Calculated properties

Within RPBE//rev-vdW-DF2, the reaction cyclo[CCCHCHCH]* → CHCHCCCH* on Co/Si-terminated CoSi(100) precovered with 16.2 Si per nm² (1.17 nm² cell) (remark: the surface itself rearranges; the layer rearranges into a lower form than its reference; the barrier may be far too high, as the path may not begin at the reactant's lowest pose; the layer is metastable) is found to have an activation barrier from the adsorbed reactant of 2.67 eV.

one Zr atom on free-standing monolayer 1T-PtSe2 with two Se vacancies, one in each face and as close as they can be was studied in rev-vdW-DF2 on r2SCAN+rVV10 geometries (remark: the same calculation in r2SCAN+rVV10 missed its lab check; at its deepest site the atom has taken the place of one Pt, which it pushed off; a lower state that displaces an atom of the sheet isn't counted), where its binding energy (at its deepest site, against the free atom, positive if bound) equals 8.13 eV and its energy relative to an adatom on the pristine sheet (at its deepest site) equals -4.07 eV.

Within PBEsol on HSE06 geometries, Hf-site Mn in HfZrO₄ (space group Pc) (polar orthorhombic phase, Hf and Zr in alternate (001) planes, charge -2, spin 5/2, about C1 symmetry, nucleus: Zr with 7 O at 2.06 to 2.26 Å, 3.43 Å from the atom with the most spin) (remark: not checked against measurements) is found to have a quadrupole coupling eQVzz/h of ⁹¹Zr of -16.5 MHz.

A surface O atom (bonded to 4 La; 0.8 Å below the adsorbate-free surface's top heavy atom) beside intact adsorbed HfCl4 on bare hexagonal La2O3(0001) (coverage 0.83 per nm²) was studied in r2SCAN ΔSCF on r2SCAN+rVV10 geometries (remark: its lab check passed, but had no case like this; a little less sure, as it converged slowly), where its core-level O 1s binding energy (from the vacuum level of the adsorbate-free surface, calibrated to one measured line) equals 533.05 eV.

Within r²SCAN, a pair made of Ga-site Mg and Ga-site Li in GaN (net spin 2 μB at charge -1 and 1 μB at charge -2) (remark: the pair isn't bound at some charges; such values missed their lab check) is found to have a relaxation energy (charge -1, from the geometry of charge -2) of 0.20 eV, a Huang Rhys factor (charge -1, from the geometry of charge -2) of 3.5, an effective phonon energy (charge -1, along the -1/-2 configuration coordinate) of 30 meV, a relaxation energy (charge -2, from the geometry of charge -1) of 0.25 eV, a Huang Rhys factor (charge -2, from the geometry of charge -1) of 4.2 and an effective phonon energy (charge -2, along the -1/-2 configuration coordinate) of 40 meV.

a freestanding HfO₂ membrane with (001) faces and 6 cation layers, derived from the tetragonal P42/nmc polymorph (indexed on a 3.6 × 3.6 × 5.2 Å cell, with 1 × (O replaced by 2 Cl) on each face per 25 Å² cell) was studied in r2SCAN+rVV10 (remark: not checked against measurements; it may have no barrier to the lower form; only metastable), where its spacing between cation layers 1 and 2 (counted from the surface, mean of both faces) equals 2.473 Å, its spacing between cation layers 2 and 3 (counted from the surface, mean of both faces) equals 2.590 Å and its spacing between cation layers 3 and 4 (counted from the surface, mean of both faces) equals 2.552 Å.

Within r2SCAN+rVV10 on rev-vdW-DF2 geometries, an ordered monolayer of the phosphonic acid C4H11O3P (R-PO(OH)2 → RPO3* + H2, R = butyl) on bare Pt(111) (5 molecules per nm², 1 per cell) (remark: not checked against measurements) is found to have a reaction energy per molecule (from the uncoated surface and the gas, negative if favourable) of -0.30 eV and a work function of the uncoated surface of 5.84 eV.

Within r²SCAN, polar orthorhombic (Pca21) ZrO2 with Gd on 12.5% of the cation sites and compensating vacancies on 3.12% of the O sites ((001) film at +2% biaxial strain, one quasi-random Zr28Gd4O62 cell) (remark: not checked against measurements; a more distorted form of the stress-free polar phase is lower) is found to have a mean static permittivity (at fixed strain) of 28.9, a static permittivity normal to the film (at fixed strain) of 32.9, a mean optical permittivity of 4.84, a static permittivity along the long axis a (at fixed strain) of 23.0, a static permittivity along b (at fixed strain) of 30.9 and a static permittivity along the polar axis c (at fixed strain) of 32.9.

Within LAK on r2SCAN geometries, SiGe (F-43m) with 6.25% of the Ge atoms replaced by Be (1.5×10²¹ cm⁻³) (ordered alloy, periodic array of neutral dopants, at the undoped r2SCAN lattice, no spin-orbit coupling) (remark: not checked against measurements) is found to have a Fermi level below the valence band edge (undoped host with as many holes in jellium) of 0.655 eV.

Ta diffusion along the Σ13 (31-40)[0001] symmetric tilt grain boundary in hcp Ru was studied in RPBE (remark: the same calculation in r2SCAN missed its lab check), where its segregation energy from its most stable site in bulk Ru (negative if bound) equals -0.85 eV.

Within BEEF-vdW on rescaled rev-vdW-DF2 geometries, F out-diffusion at the N-terminated ε-TaN(101̄1) surface (the most weakly bound atom of an adsorbed layer of 4.8 F atoms/nm² (4 per cell), with the others left on the surface, from its most stable site 2.15 to 4.3 Å deep to that up to 2.15 Å deep) (remark: not checked against measurements; the saddle leads to a state with a displaced host atom) is found to have an overall barrier (without zero-point energy) of 1.11 eV.

Within r2SCAN+rVV10, the reaction Ga-O-H* + GaMe3 → Ga-O-GaMe2* + CH4 (next cycle's ligand exchange; following O-H* + GaMe3 → O-GaMe2* + CH4 and then O-GaMe2* + H2O → O-GaMe(OH)* + CH4 and then O-GaMe(OH)* + H2O → O-Ga(OH)2* + CH4; the grafted Ga is bonded to one O and one OH of the surface) on α-cristobalite SiO₂(101) slab with 4.9 single Si–OH groups per square nanometer of surface (1.63 nm² cell) (remark: the starting surface has a lower form) is found to have a highest occupied level of the slab (before the step, relative to vacuum) of -7.76 eV, a lowest unoccupied level of the slab (before the step, relative to vacuum) of -1.70 eV, a change in the cell's outward dipole (at the transition state, from the surface before the step) of -0.03 e Å and a Hirshfeld charge of the reacting O atom (at the transition state) of -0.31 e.

Within r²SCAN, a pair made of Ga-site Si and Ga-site Li in monoclinic Ga₂O₃ (charge +1, at a 4-fold site of Ga, C1 symmetry, local vibrational mode: the 3rd highest of 3, mainly a stretch of O-Si) (remark: its lab check passed, but had no case like this; may lie within the host's longitudinal optical band) is found to have a harmonic wavenumber of 843 cm-1 and a harmonic wavenumber (³⁰Si in place of ²⁸Si at the defect's Si) of 836 cm-1.

the WOF₃···SiH₃F product complex formed by gas-phase abstraction from WOF₄ by SiH₃ (doublet) was studied in ωB97M-V//ωB97X-D3(BJ) (remark: not checked against measurements; strong spin-orbit coupling is left out), where its enthalpy at 298 K relative to the separated reactants equals -157.4 kJ/mol.

Within HSE, Si on Hf's site next to a vacancy of Hf in HfSiO4 (space group I41/amd) (in its lowest form at each charge) (remark: not checked against measurements) is found to have a relaxation volume (charge -1, Fermi level at the valence band top) of 7.4 Å³ and a relaxation volume (charge -1, Fermi level at the conduction band bottom) of 3.4 Å³.

Within r²SCAN, ruthenium interstitial in amorphous TeO₂ (charge +4, mean over cells' lowest sites) (remark: a learned potential made the glass) is found to have a Bader charge of Ru of 1.87 e and a net spin moment of 2 μB.

The O primary knock-on atom (PKA) in InGaZnO₄ (layered, Ga/Zn-ordered structure, axes b < a < c, bonded to 1 Ga and 3 In, 182-atom cell at 0 K, kicked along [-1 0.49 -0.37], 60° from pointing at a bonded neighbour, on a line that passes 0.8 Å from the Zn atom 3.7 Å ahead, one trajectory after a recoil of 20.6 eV) was studied in r2SCAN molecular dynamics (remark: may be off, as a trajectory didn't conserve energy well; may depend on the k-points and the cell's size), where its potential energy over the perfect crystal's (at 314.73 fs) equals 12.88 eV, its potential energy over the perfect crystal's (at 468.48 fs) equals 10.86 eV and its potential energy over the perfect crystal's (at 700.97 fs) equals 8.94 eV.

Within HSE06 ΔSCF on r2SCAN+rVV10 geometries, a surface Zn atom (bonded to 3 O, and to O of the adsorbate; 1.4 Å below the adsorbate-free surface's top heavy atom) beside the adsorbed product of the step OH* + EtOH → OEt* + H2O on hydroxylated (0001) surface of wurtzite ZnO with 5.6 bridging OH groups per nm² (coverage 0.92 per nm²) (remark: the slab has an unscreened polarization field; the slab's own field lowers the top's lines by roughly 0.2 eV against the substrate's; its calibration, in a metal, may not carry over; the product may have lower forms) is found to have a core-level Zn 2p3/2 binding energy (from the vacuum level of the adsorbate-free surface, calibrated to one measured line) of 1024.41 eV.

Within LAK with a full core hole on r2SCAN geometries, a hydroxyl's O at interstitial H (charge +1) in a-In–Ga–Zn–O with cation ratio In:Ga:Zn = 1:2:1 (remark: such values missed their lab check; a learned potential made the glass; some sites include a lasting rearrangement of the glass) is found to have a scatter (1σ) of the shift of the centroid of the O K-edge absorption (over 32 sites) of 0.24 eV, a shift of the centroid of the O K-edge absorption (relative to the same atom without the defect, mean over the 8 sites where it's bonded to 2 Ga) of 0.95 eV, a shift of the centroid of the O K-edge absorption (relative to the same atom without the defect, mean over the 5 sites where it's bonded to 1 Ga and 1 Zn) of 0.89 eV, a shift of the centroid of the O K-edge absorption (relative to the same atom without the defect, mean over the 3 sites where it's bonded to 2 In and 1 Zn) of 0.82 eV, a shift of the centroid of the O K-edge absorption (relative to the same atom without the defect, mean over the 5 sites where it's bonded to 1 In and 1 Ga) of 1.26 eV and a shift of the centroid of the O K-edge absorption (relative to the same atom without the defect, mean over the 3 sites where it's bonded to 1 In, 1 Ga and 1 Zn) of 0.87 eV.

the reaction Ti(N(CH3)2)2Cl2* + H* → Ti(N(CH3)2)Cl2* + HN(CH3)2* on Si/Ti-terminated Ti5Si3(0001) was studied in RPBE//rev-vdW-DF2 (remark: the program warned about an electronic state; the barrier may be far too high, as the path may not begin at the reactant's lowest pose), where its activation barrier from the separately adsorbed reactants equals 2.03 eV.

In-site Co in InAs (charge -1, 3 unpaired electrons) was studied in HSE (remark: its small supercell probably lowers the symmetry), where its distance from Co to As (the 4 nearest As) equals 2.48 Å and its stretching force constant between Co and As (the 4 nearest As) equals 4.2 eV/Å².

The recoil ejection of F from the surface of initially bare Mo(100), then modified (added F: 5.1 per nm²) (kick along the outward normal to the F atom, which has 2 F-Mo bonds to the surface and is outermost, 0.79 nm² cell at 0 K) was studied in r²SCAN (remark: this method missed its lab check on differences between elements' cohesive energies; r2SCAN probably overstates the slab's magnetism), where its frozen-atom removal energy (to take neutral F far away with every atom frozen) equals 5.69 eV.

Within HSE06 on r2SCAN geometries, InAlP₂ (P-4m2) at a substitutional C doping level of 1.4×10²¹/cm³ (12.5% of In positions) (ordered alloy, periodic array of neutral dopants, at the undoped r2SCAN lattice, site symmetry m, no spin-orbit coupling) (remark: not checked against measurements; another form is close in energy, and other methods may prefer it) is found to have a shift on doping of the lowest level into which the conduction band edge splits (minority spin) of -0.750 eV, a spectral weight of the lowest level into which the conduction band edge splits (minority spin) of 15 %, a shift on doping of the second-lowest level into which the conduction band edge splits (minority spin) of 0.053 eV, a spectral weight of the second-lowest level into which the conduction band edge splits (minority spin) of 45 %, a shift on doping of the third-lowest level into which the conduction band edge splits (minority spin) of 0.152 eV and a spectral weight of the third-lowest level into which the conduction band edge splits (minority spin) of 10 %.

the sublimation 1/2 In2(C4H7O3)2(Me)4(s) → InC6H13O3(g) (C4H7O3 has SMILES COC(=O)C(C)[O-]) (molecular crystal, space group P21) was studied in PBE0-D4//rev-vdW-DF2 (remark: the same calculation in rev-vdW-DF2 missed its lab check on differences between like compounds), where its static sublimation energy (no vibrations) equals 136.8 kJ/mol and its sublimation enthalpy at 298 K equals 129.9 kJ/mol.